Formula & Symmetry & System & Method & Remark & Result \\
\hline
Li$_2$HOCl & #99 & - & r2SCAN+rVV10 & doubtful: it includes the strain energy of another functional's geometry & E$_{form}$ -1.9 eV/atom \\
Zn3In2Se6 & P3m1 & neutral Se vacancy (next to 3 In and 1 Zn), 33-atom cell & r2SCAN+D3(BJ) & - & calculated maximum gap around the Fermi energy 0.603 eV; calculated gap between the highest occupied and lowest unoccupied levels 0.603 eV \\
SnGeSi & P-3m1 & neutral Si-on-Sn antisite, 24-atom cell, from the pure elements & PBEsol & - & defect formation enthalpy ΔH$_f$ -0.1 eV \\
Sc2NiCu6 & C2/m & - & MACE-MPA-0 (machine-learned potential) & - & min. optical phonon freq. at Γ (imag. as negative) 98.89 cm-1 \\
CeLi$_2$N$_2$ & #164 & C$_{N}$, 1 out of 12 & HSE06 & - & calculated maximum gap around the Fermi energy 1.435 eV; calculated gap between the highest occupied and lowest unoccupied levels 0.825 eV; M$_{tot}$ per cell 1 μ_B; maximum spin magnetic moment on a single atom 0.319 μ_B \\
(100)-oriented Fr$_5$HF$_4$ surface & #87 & 9.7 Å thin film & HSE12+SOC & - & calculated electronic band gap 3.1 eV \\
Al$_4$Ni$_4$CoTi & #1 & Ti$_{Al}^{0}$ (next to 2 Co and 6 Ni), 30 atoms per supercell, pure elements as reference & PBEsol & - & defect formation enthalpy ΔH$_f$ 0.3 eV \\
Hf2ZnIn & P4/mmm & (110) surface, 4.3 Å film & HSE06 & doubtful: it includes the strain energy of another functional's geometry & surface energy γ 1.6 J/m² \\
(101)-oriented U$_2$O$_2$Te surface & #139 & 3.7 Å thin film & vdW-DF2 & doubtful & density of states within about 0.2 eV of the Fermi energy 0.959 states/eV per atom; near-E$_F$ spin polarization 86.36 % \\
HfFeIr2CoNiGa2 & I212121 & - & PBEsol & - & mean Ni–neighbor distance (13 nearest neighbors) 2.720 Å \\
orthorhombic VCaO$_3$ & #62 & Sc$_{Ca}$, 1 out of 8 & HSE12 & doubtful: the cells may be in different spin or electronic states, so their differences needn't come from the stated change & M$_{tot}$ per cell 9 μ_B \\
Ni$_2$PO$_5$ & #70 & - & TM & - & density of states within about 0.4 eV of the Fermi energy 0.209 states/eV per atom; maximum spin magnetic moment on a single atom 1.315 μ_B \\
MoSiGe & #107 & - & r2SCAN+rVV10 & - & density of states within about 0.4 eV of the Fermi energy 0.131 states/eV per atom \\
(10$\bar{1}$0)-oriented Pb$_2$MgS$_2$Se surface & #164 & 14.0 Å thin film & SevenNet-l3i5 (machine-learned potential) & - & surface energy γ 0.3 J/m² \\
(100)-oriented NbGaSr$_2$O$_6$ surface & #87 & 8.3 Å thin film & N12 & - & VBM depth below vacuum 5.6 eV \\
CaB2H8 & P42/m & Mg substituting for Ca, 1 in 4 & HSE06 & - & calculated maximum gap around the Fermi energy 6.355 eV; calculated gap between the highest occupied and lowest unoccupied levels 6.355 eV \\